Calculated properties

SnGaCa2N3 (Pnma, orthorhombic) / HSE06 / E_f -0.60 eV atom⁻¹
Ni2O3H2 (R-3m, rhombohedral) / HSE06+D3 / E_f -1.30 eV atom⁻¹
AlTa3N6 (Cm) / r2SCAN / volume 12.9 Å^3/atom
Ag3ScZrTe5 (P21/m) / r2SCAN+rVV10 / volume 26.8 Å^3/atom
Y2Te2S (Pnma) / r2SCAN+rVV10 / ρ 5.77 g/cm³ / energy relative to competing phases 21 meV per atom / E_coh 5.27 eV atom⁻¹
LiCrO2 (lithium chromite) (Cmc21, orthorhombic) / r2SCAN+U / magnetic moment 0.00 Bohr magnetons per atom
RuCaO4 (I41/amd, tetragonal) / r2SCAN / max. atomic moment 0.78 μB / μ_0M_s 0.00 T / ferromagnetic stabilization energy relative to the lowest competing magnetic order -26 meV per magnetic atom
Fe3Ti2Si (P63/mmc, hexagonal) / PBEsol / shear modulus 116 GPa / Young's modulus 291 GPa
Ti5Fe5RbF36 (P2/m, monoclinic) / r2SCAN+U / energy lowering from the most stable collinear to a spiral spin structure 2.5 meV per magnetic atom / canting angle from collinear alignment of the spin spiral's closest spins that rotate relative to each other 70 °
SnCd3P2S2 (P-4m2, tetragonal) / r2SCAN+rVV10 / E_f -0.46 eV atom⁻¹
NiCrSi2 (C2/m, monoclinic) / PET-OMat, harmonic, on a structure that the potential relaxed and DFT didn't / MLIP-predicted lowest ω_opt(Γ) (< 0 if imaginary) 144 1/cm / MLIP highest zone-center phonon frequency without the non-analytical correction 419 1/cm / lowest vibrational wavenumber among modes that double the unit cell (machine-learned force field, negative when imaginary) 100 1/cm / largest imaginary phonon frequency from a machine-learning potential (given as negative, 0 if none) 0 1/cm / MLIP maximum phonon frequency 424 1/cm / average vibrational frequency calculated with a machine-learned force field 258 1/cm
MoMgBaO5 (P212121, orthorhombic) / r2SCAN / magnetic moment 0.00 Bohr magnetons per atom
Os2NiO6 (P42/mnm, tetragonal) / r2SCAN+U (remark: the magnetic order is undecided) / max. atomic moment 1.67 μB / μ_0M_s 0.00 T / ferromagnetic stabilization energy relative to the lowest competing magnetic order -43 meV per magnetic atom
Cr3CuTeS4 (Pna21, orthorhombic) / r2SCAN (remark: the magnetic order is undecided) / magnetic moment 0.67 Bohr magnetons per atom
MnTiN (P4/nmm) / r2SCAN / K0 149 GPa
CoSnO4 (Pbcn) / r2SCAN+U / E_f -1.39 eV atom⁻¹